Simulation summary

| crystal | symmetry | method | lightness in the CIE L*a*b* color space | a* | CIELAB yellow-blue coordinate b* | C* |
|---|---|---|---|---|---|---|
| MgAg5Zn6 | Immm | r²SCAN | 88 | 2 | 0.00 | 2 |
| Y2CoC | Immm | r²SCAN+rVV10 | 74 | -1 | 7 | 7 |
| La2Al3Sn3 | Pmmm | r²SCAN | 87 | 1 | 3 | 3 |
| BaRhAl2 | Cmcm | r²SCAN | 74 | 3 | 8 | 8 |
| Ca2Sc2Bi2S | I4/mmm | r²SCAN+rVV10 | 67 | 1 | -5 | 5 |
| SrCu5P3 | Cmcm | r²SCAN | 67 | -2 | -6 | 7 |
| IrPdZnAl | P4mm | r²SCAN | 77 | 0.00 | 8 | 8 |
| La3AgZn3 | Imm2 | r²SCAN | 85 | -1 | 5 | 5 |
| ordered BaGa2.5Al1.5 | Ibam | r²SCAN | 82 | -1 | -3 | 3 |
| Fe4CoPt3 | I4/mmm | r²SCAN | 81 | -1 | 0.00 | 1 |
| SrPtAs | I41md | r²SCAN | 71 | -3 | 9 | 9 |
| FeRhCu | P4/nmm | r²SCAN | 83 | 2 | 3 | 4 |
| Au6InSb | P4/mmm | r²SCAN | 87 | 1 | 3 | 4 |
| Hf8C3N3S2 | P-3m1 | r²SCAN | 81 | -3 | 12 | 12 |
| Ni8Bi8SI | P4 | r²SCAN | 73 | 2 | 0.00 | 2 |
| Sc4PdGa3 | P4/mmm | r²SCAN | 79 | -1 | 3 | 3 |
| TiTaN | P4/mmm | r²SCAN | 76 | 2 | -4 | 4 |
| MgRh2B2 | Fddd | r²SCAN | 75 | 1 | 2 | 3 |
| ordered Zr0.5Ti0.5Ir | Cmcm | r²SCAN | 77 | -1 | 0.00 | 1 |
| MgNiSn2 | Cmmm | r²SCAN | 79 | 2 | -4 | 5 |
| NiBi3 | P21/m | r²SCAN+rVV10 | 82 | 1 | -1 | 1 |
| Sc4BSe3 | Cmmm | r²SCAN | 62 | 5 | 2 | 6 |
| Ir6ZnGa5 | Cmmm | r²SCAN | 74 | 1 | 1 | 2 |
| Zr4CuSnC2 | P-6m2 | r²SCAN | 75 | -3 | 4 | 5 |
| YCuAl | Pnma | r²SCAN | 78 | 1 | 9 | 10 |
| YAu2Sn | Fm-3m | r²SCAN | 86 | 0.00 | 9 | 9 |
| CsMg4Pb2 | R-3m | r²SCAN | 81 | -3 | -3 | 4 |
| Rh2TiAl | I4/mmm | r²SCAN | 75 | -1 | 0.00 | 1 |
| Ta4CuSi | I422 | r²SCAN | 76 | 1 | -2 | 2 |
| Cu2Cd Laves phase | P63/mmc | r²SCAN | 90 | 4 | 10 | 10 |
| CaPtAs2 | P2/m | r²SCAN | 70 | 0.00 | -1 | 1 |
| Y3Tl5 | Cmcm | r²SCAN | 81 | 1 | 2 | 2 |